First-principles data

WSi2 (space group I4/mmm), C11b structure, in shear on (010) along [100], other stresses relaxed; PBEsol (remark: not checked against measurements; in r2SCAN an instability sets in before the peak); engineering shear strain γm corresponding to the stress maximum 28 %
OBO adsorbed on Rh(211); rev-vdW-DF2; d(O_ads–Rh_surf), shortest 2.04 angstrom; d(B_ads–Rh_surf), shortest 2.36 angstrom; d_max(O-B) within the adsorbate 1.39 angstrom
SiCl3I* ⟶ SiCl3* + I* at the Si-terminated (011) facet of IrSi (lattice constants b < a < c); rev-vdW-DF2; d(Si–I) at the transition state for the bond being cleaved 2.90 angstrom; imaginary frequency of the transition state (magnitude, rigid slab) 34 cm-1; net charge on the adsorbate at the saddle point (Bader partitioning) -0.42 e; ZPE correction to Ea,fwd -0.03 eV
one F atom on free-standing monolayer h-BN with a single B vacancy; HSE06-D3(BJ) on r2SCAN+rVV10 geometries (remark: r2SCAN+rVV10 missed the one such barrier measured; partly strain, at r2SCAN+rVV10's lattice constant); transition-state energy for permeation relative to the free atom -1.92 eV; energy relative to ½ F2 (at the transition state for passing through) -1.16 eV; energy relative to an adatom on the pristine sheet (at the transition state for passing through) -0.83 eV
the reaction BC* → B* + C* on Si-terminated tetragonal MoSi2(112); harmonic transition-state theory on optB88-vdW//rev-vdW-DF2 (remark: the same calculation in rev-vdW-DF2 missed its lab check on barriers; the saddle has no imaginary mode on a rigid slab; the surface itself rearranges); log10 kf(200 °C) in s⁻¹ -5.7; log10 kf(300 °C) in s⁻¹ -2.4; log10 kf(400 °C) in s⁻¹ -0.1
β-gallium oxide (space group C2/m), As dopant on an O site, O site type: 3 × Ga at mean 1.87 Å, spin polarization 0 μB at q = +1 and 1 μB at q = 0, metastable minimum used for q = 0; HSE06 (remark: one charge is never the lowest (negative U); such values missed their lab check); relaxation energy in charge state +1, from the equilibrium geometry of charge state 0 1.76 eV; Huang–Rhys factor S for relaxation in charge state +1 from the geometry of charge state 0 33; accepting-mode phonon energy ħΩ for charge state +1, along the +1/0 configuration coordinate 50 meV; accepting-mode phonon energy ħΩ for charge state 0, along the +1/0 configuration coordinate 31 meV
the gas-phase dissociative electron attachment e⁻ + Zr(MeCp)2 → Zr(MeCp) + MeCp⁻; ωB97M-V//ωB97X-D3(BJ) (remark: not checked against measurements; a ground state's spin is unsure); reaction threshold energy from thermochemistry at 0 K 3.28 eV
low-density amorphous structure of InGaZnO4 at 5.24 grams per cubic centimetre, O atom (bonded to 1 In, 1 Ga and 1 Zn; 3.69 Å from the defect) at an O vacancy (charge +2; the missing O was bonded to 1 In, 1 Ga and 1 Zn; nearest metals In at 2.5 Å, Zn at 2.7 Å, Ga at 2.8 Å, Zn at 3.0 Å and In at 3.1 Å); r2SCAN (remark: such values missed their lab check; a learned potential made the glass); ¹⁷O quadrupolar coupling constant C_Q 4.42 MHz; ηQ 0.75
amorphous phase of In-Ga-Zn-O with 10:1:1 cation stoichiometry, O atom (bonded to 3 In and 1 Zn; 2.99 Å from the defect) at an O vacancy holding one H (charge -1; as H on metal; the missing O was bonded to 3 In; nearest metals Ga at 1.6 Å, In at 2.1 Å, In at 2.1 Å, In at 2.2 Å and In at 3.9 Å); LAK on r2SCAN geometries (remark: such values missed their lab check; a learned potential made the glass; it may ionize in a larger cell; metals trap two of the electrons, and in HSE06 such forms are almost never as stable as charge +1); ¹⁷O quadrupolar coupling constant C_Q -1.86 MHz
the superlattice intrinsic stacking fault on (1 1 1) with displacement vector 1/3[-1 -1 2] in L12 Al3Lu; RPBE (remark: not checked against measurements); stacking fault energy 0.103 J/m²
Si(100)-(2×1):H with one H per dimer atom, reaction Si-H* + HfCp2Cl2 → Si-Hf(C5H5)Cl2* + CpH (HfCp2Cl2 = dichlorobis(cyclopentadienyl)hafnium), 1.18 nm² surface unit cell, gas-phase pressure of 10 Pa; transition-state theory on optB88-vdW//r2SCAN+rVV10 (remark: r2SCAN+rVV10 missed its lab check on sticking probabilities; with estimated vibrations); log10 of the net rate per site in s⁻¹ at 150 °C, ignoring competing reactions -18.3; log10 of the net rate per site in s⁻¹ at 250 °C, ignoring competing reactions -15.1; log10 of the net rate per site in s⁻¹ at 350 °C, ignoring competing reactions -12.9; log10 of the net rate per site in s⁻¹ at 450 °C, ignoring competing reactions -11.3
gas-phase dissociative ionization e⁻ + SiF3(NMe2) → SiF3 + NMe2⁺ + 2 e⁻; PBE0-D3(BJ)//ωB97X-D3(BJ) (remark: not checked against measurements; a ground state's spin is unsure; the ion is taken intact, though it has a lower isomer); reaction threshold energy from thermochemistry at 0 K 13.00 eV
hexagonal gallium nitride, defect pair of an interstitial H atom and a Sc dopant on a Ga site, spin magnetic moments of 1 and 0 μB in charge states 0 and -1, respectively; r2SCAN + one-dimensional multiphonon theory with HSE06 coupling (remark: one charge is never the lowest (negative U); the pair isn't bound at some charges; from an extrapolated curve; other routes probably dominate; such values missed their lab check badly, and real capture can be far faster); direct MPE hole capture cross section at 300 K (initial charge -1) 1.1e-14 cm²
WF6 adsorption complex on OH-covered amorphous SiO2, with 4.1 OH groups/nm², non-dissociative adsorption, θ = 0.69 nm⁻²; RPA@PBEsol//r2SCAN+rVV10 (remark: not checked against measurements; one small patch, and a learned potential made the glass; the surface is metastable, as it has a lower form; at best metastable, as a reacted form is lower in r2SCAN+rVV10); E_slab+ads − E_slab − E_ads,free -0.42 eV
fluorinated monoclinic HfO2(-111), with 18.3 F per nm², surface Hf atom (bonded to 4 F and 4 O; 2.3 Å below the adsorbate-free surface's top heavy atom) beside intact adsorbed EtOH, coverage 0.76 per nm²; r2SCAN ΔSCF on r2SCAN+rVV10 geometries (remark: its lab check passed, but had no case like this; the surface is metastable, as it has a lower form; a bond of the surface opens; less sure for a transition metal in a compound); ΔBE(Hf 4f7/2) vs. the substrate peak 1.05 eV; Hf 4f7/2 BE shift from the substrate line (initial-state part only) 0.75 eV; final-state contribution to the Hf 4f7/2 core-level shift relative to the substrate peak 0.30 eV
antipolar orthorhombic (Pbca) ZrO2 with Sc on 18.8% of the cation sites and compensating vacancies on 4.69% of the O sites, stress-free, one quasi-random Zr26Sc6O61 cell; r2SCAN+rVV10 (remark: not checked against measurements); calculated energy gap (counting any defect levels) 4.18 eV
acid hydrolysis of the Ge–O bond in the GeO2 cluster model GeCl(OH)2-OGeH3 by aqueous H3O⁺, 3 additional explicit water molecules, 1 M etchant, associative mechanism; ωB97M-V/SMD//B3LYP-D4 (remark: this method missed its lab check); electronic part (gas phase) of the Gibbs activation barrier at 25 °C -76.7 kJ mol⁻¹; implicit solvation term in ΔG‡ (25 °C) 55.8 kJ mol⁻¹; ΔZPE term of the free-energy barrier ΔG‡ at 25 °C 13.4 kJ mol⁻¹; ΔH‡_thermal (25 °C, excl. ZPE) -6.1 kJ mol⁻¹; −TΔS contribution to ΔG‡ at 25 °C 66.0 kJ mol⁻¹
gaseous BCpCl2, name: dichloro(cyclopentadienyl)borane; ωB97M-V//ωB97X-D3(BJ); C 2p contribution to the orbital from which the electron is removed in vertical ionisation 96 %; root-mean-square radius of the orbital emptied on vertical ionisation 1.7 angstrom
amorphous carbon-doped silicon oxide (SiCOH) with a methyl/Si molar ratio of unity (represented by Si22C22O33H66), reaction Si-O + HCl → Si-Cl + H-O of one molecule with one Si-O bond, single representative site, Si-O length 1.63 Å, attacked Si coordination 3 O + 1 C, leaving O coordination 2 Si, Si-O-Si angle 145 deg, intact molecule beside the bond; r2SCAN+rVV10 (remark: the glass is a bond-switching model); internuclear distance r between the attacked silicon and the leaving oxygen 1.63 angstrom; internuclear distance r between the attacked silicon and the chlorine of the attacking molecule 5.28 angstrom; distance of the transferred hydrogen atom from the molecule's chlorine atom 1.31 angstrom; r(leaving O···transferred H) 6.10 angstrom
the reaction HCHO* → CH2* + O* on Mo(110); r2SCAN+rVV10//rev-vdW-DF2 (remark: the same calculation in rev-vdW-DF2 missed its lab check); activation energy from the adsorbed reactant 0.47 eV; energy of the activated complex relative to the reactant in the gas phase -2.21 eV
Mo5Ge3 (space group I4/mcm), r2SCAN structure; r2SCAN + Boltzmann transport with a constant relaxation time (remark: this method missed its lab check on Hall coefficients for a constant mean free path); ordinary low-field Hall coefficient RH for B ∥ a at 295 K (negative for electrons) -3.63 ×10⁻¹⁰ m³/C; RH (ordinary, B → 0, B ∥ c, T = 295 K, negative if electron-like) 2.80 ×10⁻¹⁰ m³/C; orientationally averaged weak-field ordinary Hall coefficient at 295 K -1.49 ×10⁻¹⁰ m³/C
SiH* on F-precovered Ru(0001), 11.8 F nm⁻², surface cell area 1.02 nm²; r2SCAN+rVV10//rev-vdW-DF2 (remark: the same calculation in rev-vdW-DF2 missed its lab check on clean surfaces; an adsorbed state may be short-lived); formation energy w.r.t. SiH4(g) + H2(g) -0.40 eV; E_ads − E_ads(clean surface), positive if weaker 1.37 eV
bare W(110), reaction [C5H4N]* + HfCp(NMe2)3 → NMe2* + [C5H4N]Hf(C5H5)(NMe2)2* (HfCp(NMe2)3 = (cyclopentadienyl)tris(dimethylamido)hafnium) at a full inhibitor layer of pyridine (bound by pyridine → C5H4N* + ½ H2; 4.7 per nm²), 1.48 nm² cell, gas at 10 Pa; transition-state theory on rev-vdW-DF2//r2SCAN+rVV10 (remark: not checked against measurements; from a constrained structure, not a true saddle; the final products' energy is unknown; with estimated vibrations); log10 of the net rate per site in s⁻¹ at 150 °C, ignoring competing reactions -73.8; log10 of the net rate per site in s⁻¹ at 250 °C, ignoring competing reactions -61.1; log10 of the net rate per site in s⁻¹ at 350 °C, ignoring competing reactions -52.4
amorphous Al2O3 with 7.2 F per nm², surface Al atom (bonded to F and 3 O; 1.6 Å below the adsorbate-free surface's top heavy atom) beside intact adsorbed H2O, coverage 0.90 per nm²; r2SCAN ΔSCF on r2SCAN+rVV10 geometries (remark: its lab check passed, but had no case like this; one small patch, and a learned potential made the glass; the surface is metastable, as it has a lower form; its calibration, in a metal, may not carry over; a bond of the surface opens); Al 2p3/2 core ionization energy (relative to the vacuum level of the surface with no adsorbate, calibrated using one experimental peak) 81.06 eV
gaseous HfMe(NMe2), name: (dimethylamido)(methyl)hafnium; binary-encounter-Bethe (BEB) theory on Hartree-Fock orbitals with an ωB97M-V threshold (remark: not checked against measurements; Hartree-Fock's electronic state may differ from DFT's; the spin-orbit correction may lower a closed shell slightly too much); total ionisation cross section σ_ion for 8 eV electrons 0.933 Å²; total ionisation cross section σ_ion for 10 eV electrons 2.00 Å²; total ionisation cross section σ_ion for 12 eV electrons 3.20 Å²; total ionisation cross section σ_ion for 15 eV electrons 4.98 Å²; total ionisation cross section σ_ion for 20 eV electrons 8.40 Å²; total ionisation cross section σ_ion for 30 eV electrons 12.9 Å²
TiSi2 (titanium disilicide) (space group Fddd), B dopant on a Si site, axes labelled so that c > b > a; r2SCAN (remark: another form has nearly the same energy); defect relaxation volume (192-site supercell) -6.0 Å³; minimum interatomic distance between the defect atom and Si 2.34 angstrom; Bader charge of the B defect atom -0.91 e
HfPdSi (space group Pnma), r²SCAN meta-GGA geometry, axes labelled c, a, b from longest to shortest; r2SCAN with spin–orbit coupling (remark: its Fermi surface is small, so slight doping could change this greatly); ballistic-limit conductance per cross-sectional area, current crossing the (111) plane 0.0464 ×10¹⁵ S/m²
Ti + Cr system (two neutral atoms in free space), lowest electronic state found, relative to the separated-atom limit; scalar-relativistic ωB97M-V (remark: not checked against measurements); interatomic potential energy U(r) at r = 1.1 Å 30.82 eV; interatomic potential energy U(r) at r = 1.2 Å 17.17 eV; interatomic potential energy U(r) at r = 1.3 Å 9.225 eV; interatomic potential energy U(r) at r = 1.4 Å 4.593 eV; interatomic potential energy U(r) at r = 1.5 Å 2.339 eV; interatomic potential energy U(r) at r = 1.6 Å 1.098 eV
N dangling bond (backed by two Si) near the interface of Si3N4 on the polar faces of Al0.25Ga0.75N, 2.4 Å into the amorphous Si3N4 from interface 2, the N face, (000-1), of Al0.25Ga0.75N against Si3N4, total charge 0, reaction: N• + H2 → N-H + H; r2SCAN + transition-state theory with a kT/h prefactor (remark: one path at one site in one model; an end point may not be fully relaxed; not checked against measurements); log10(k_forward [s⁻¹]), ZPE included, at 125 °C 3.0; log10(k_forward [s⁻¹]), ZPE included, at 400 °C 7.3
OSG network (SiCOH) of composition Si27C18O45H54 with 1.5 silicon atoms per CH3 group, one triplet O2 molecule, most stable site in a single supercell, center 3.13 Å from the nearest unperturbed host atom, shortest guest–host distance d(O–H) = 2.70 Å; r2SCAN on r2SCAN+rVV10 geometries (remark: not checked against measurements; the glass is a bond-switching model; the search can miss sites where the gas takes an electron or reacts); gas insertion energy E_ins (w.r.t. the free gas, negative for binding) -0.10 eV
gaseous B(OiPr)2, name: diisopropoxoboron; ωB97M-V//ωB97X-D3(BJ) (remark: not checked against measurements); vertical ionization potential 7.38 eV; IE_ad 5.36 eV; vertical electron affinity 0.20 eV; adiabatic electron affinity (AEA) 0.58 eV; VDE of the anion 0.98 eV
amorphous In-Ga-Zn oxide (In:Ga:Zn = 4:1:1), O atom (bonded to 3 In and 1 Zn; to 2 In and 1 Zn without the defect; 3.71 Å from the defect) at an O vacancy holding one H (charge -1; as H on metal; the missing O was bonded to 2 In, 1 Ga and 1 Zn; nearest metals Zn at 1.8 Å, In at 1.8 Å, Zn at 2.5 Å, In at 2.7 Å and In at 3.5 Å); HSE06 on r2SCAN geometries (remark: such values missed their lab check; a learned potential made the glass; it may ionize in a larger cell; metals trap two of the electrons, and in HSE06 such forms are almost never as stable as charge +1); ¹⁷O quadrupolar coupling constant C_Q -3.28 MHz